At the HSE06 (relaxed in HSE06) level, interstitial H in amorphous In-Sn-Zn oxide (In:Sn:Zn = 4:1:1) (150-atom sample no. 4) (remark: a learned potential made the glass; not checked against measurements; the RPA puts such levels lower in energy) shows a +1/-1 charge-state transition level measured downward from the CBM (each charge at its preferred site, non-hydride configurations excluded at -1) of -1.34 eV and a defect level +1/-1 below EC (positive = below the CBM), with each charge state at its minimum-energy site of -0.93 eV.
At the DFT (r2SCAN) level, O interstitial in amorphous InGaZnO4 (cooling rate 270 K/ps) (at a site where it rests at charge 0 as a peroxide ion, with O bonded to Zn at 2.01 Å, Zn at 2.05 Å, In at 2.34 Å, and O bonded to Zn at 2.06 Å, Ga at 2.14 Å) (remark: a learned potential made the glass; not checked against measurements, and a related check on crystals missed; a single hole may be bound too weakly; one site in one model; includes a lasting rearrangement of the glass; a lower form of another sort isn't counted) shows a transition level ε(0/-1) measured down from the CBM of 0.46 eV and a transition level ε(0/-1) measured from the VBM of 0.83 eV.
According to HISS, O-vacancy defect in a-In-Ga-Zn-O of metal composition In:Ga:Zn = 2:3:1 (atomic) (mean of the samples) (remark: a learned potential made the glass; not checked against measurements) has a defect level +2/0 below EC (positive = below the CBM), with each charge state at its minimum-energy site of 0.13 eV.
At the hybrid DFT (HSE06) level, an interstitial O2 molecule in amorphous Ga-Zn oxide (Ga:Zn = 1:1) (at a site beside a void where it rests at charge 0 as a triplet O2 molecule, with O bonded to Zn at 2.33 Å, and O bonded to no metal) (remark: a learned potential made the glass; not checked against measurements, and a related check on crystals missed; one site in one model) shows a transition level ε(0/-1) measured down from the CBM of 1.40 eV.